an isolated pair of neutral B and Hg atoms, lowest electronic state found, spin-unrestricted
functional: scalar-relativistic r2SCAN
net unpaired electron count at an internuclear distance of 0.5 Å: 1
net unpaired electron count at an internuclear distance of 0.6 Å: 3
net unpaired electron count at an internuclear distance of 0.7 Å: 1
net unpaired electron count at an internuclear distance of 0.8 Å: 1
net unpaired electron count at an internuclear distance of 0.9 Å: 1
net unpaired electron count at an internuclear distance of 1 Å: 1

the gas-phase ion-pair formation e⁻ + MoHF4 → MoF4⁺ + H⁻ + e⁻
functional: ωB97M-V//ωB97X-D3(BJ)
remark: not checked against measurements
thermochemical threshold at 0 K: 10.54 eV

2H-WSe2 (P63/mmc) doped on the W site to Ta/(Ta + W) = 12.5% (2.0×10²¹ cm⁻³), bulk layered crystal, periodic array of neutral dopants, at the undoped r2SCAN+rVV10 lattice, no spin-orbit coupling
functional: LAK on r2SCAN+rVV10 geometries
remark: the same calculation in HSE06 missed its lab check; the sampled k-points may miss some valleys
optical mass of the pristine host at the same hole density with compensating jellium: 0.886 m0
unscreened ħω_p (undoped host, same hole concentration in jellium): 1.77 eV

pristine NiAl(110), surface Al atom (bonded to 6 Ni and 2 Al, and to N of the adsorbate; 0.2 Å above the adsorbate-free surface's top heavy atom) beside intact adsorbed N2H4, coverage 1.08 per nm²
functional: r2SCAN+rVV10
length of the shortest aluminum–nickel bond: 2.52 Å
longest Al-Ni bond distance: 2.66 Å
d(Al–Al): 2.88 Å
d(Al–N_ads): 2.06 Å

Rh(100) substrate with a pseudomorphic Zn coating
functional: rev-vdW-DF2
remark: the same calculation in r2SCAN+rVV10 missed its lab check on wetting
layer 1 addition energy per atom, relative to the equilibrium bulk metal (negative: wets): -1.07 eV
layer 2 addition energy per atom, relative to the equilibrium bulk metal: 0.03 eV
layer 3 addition energy per atom, relative to the equilibrium bulk metal: 0.03 eV
change in surface free energy from the first ML at 0 K, with the metal chemical potential set to the bulk metal: -2.37 J/m²
E_b per atom at 1 ML vs. free atoms (positive = bound): 2.18 eV
ΔE_bury per atom (first ML beneath one substrate layer): 0.63 eV

low-density amorphous InGaZnO4 (4.75 g/cm³), In atom (bonded to 6 O; 3.72 Å from the defect) at interstitial H (charge -1; as a hydroxyl; nearest metals Zn at 2.4 Å, Zn at 2.4 Å, Zn at 2.5 Å, Zn at 2.5 Å and Ga at 2.6 Å)
functional: r2SCAN
remark: such values missed their lab check, which had only other elements; a learned potential made the glass; it may ionize in a larger cell; metals trap two of the electrons, and in HSE06 such forms are almost never as stable as charge +1
nuclear quadrupole interaction constant C_Q(¹¹⁵In): 233 MHz
quadrupolar asymmetry: 0.86

one-layer-thick 2D MoS2, one impact of a neutral 35 eV Ar atom, incident along the normal, aimed at a point 0.1 Å from the middle of the widest gap between the top atoms, on a line that passes 1.73 Å from S at the top and 1.87 Å from S at the top, slab at 0 K, depths below the host's highest atom, negative above it
functional: r2SCAN molecular dynamics
remark: one trajectory, not a mean
projectile nearest-neighbour distance after 1 fs: 3.70 Å
projectile nearest-neighbour distance after 6 fs: 3.14 Å
projectile nearest-neighbour distance after 11 fs: 2.63 Å
projectile nearest-neighbour distance after 16.2 fs: 2.21 Å
projectile nearest-neighbour distance after 21.9 fs: 1.96 Å
projectile nearest-neighbour distance after 28.8 fs: 2.02 Å

fluorinated monoclinic HfO2(-111), with 18.3 F per nm², reaction Hf(NH2)2* + 2 F* → Hf vacancy + HfF2(NH2)2(g) at a top Hf atom (originally bonded to already come out onto the surface, 6.3 Å from its site, and has 6 F), in a rebuilt form of the surface, 1.31 nm² cell
functional: rev-vdW-DF2//r2SCAN+rVV10
remark: not checked against measurements; the surface has many rebuilt forms, and lower ones may exist; the surface is metastable, as it has a lower form
energy cost of releasing the etch product from the surface into the gas phase: 2.78 eV

aqueous [PbCl(OH)(H2O)2] complex, seesaw, singlet
functional: B3LYP-D4/C-PCM with no outer waters
O–H bond length for the most positively charged H: 0.971 Å
ZPVE: 154.1 kJ/mol
coordination number of Pb: 4

aqueous conversion of [Ti(C5H7NO4)(OH)2(H2O)] (distorted octahedral, singlet, ligand bound by 1 amine N and 2 carboxyl O) to [TiO(C5H8NO4)(OH)(H2O)2] (trigonal bipyramidal, singlet, ligand bound by 1 carboxyl O, protonated at amine N), balanced by liquid water; ligand, in any protonation state: L-glutamate
functional: ωB97M-V/SMD//B3LYP-D4 with no outer waters
remark: not checked against measurements
ΔG°(25 °C): 24.6 kJ/mol

Si(100)-(2×1), with one H on each dimer atom, carrying the product of Mo(CO)6 → Mo(CO)5* + CO, H2 adsorbed, 1.18 nm² cell, gas at 10 Pa
functional: transition-state theory on rev-vdW-DF2//r2SCAN+rVV10
remark: not checked against measurements
log₁₀ of the equilibrium fractional surface coverage of the undissociated molecule at 250 °C, reactions excluded: -7.0

decomposition of SiH2F2* into SiHF2* and H* over the Mo/Si-terminated (110) facet of MoSi2 in its tetragonal phase
functional: harmonic transition-state theory on r2SCAN+rVV10//rev-vdW-DF2
remark: the same calculation in rev-vdW-DF2 missed its lab check on barriers; it probably has a faster way to split
lg(k_fwd/s⁻¹) at 200 °C: 12.1
lg(k_fwd/s⁻¹) at 300 °C: 12.4
lg(k_fwd/s⁻¹) at 400 °C: 12.6
log10 of the reverse rate constant in s⁻¹ at 300 °C, per site at unit coverages: 13.1
reactive sticking coefficient at 300 °C (log10): 0.0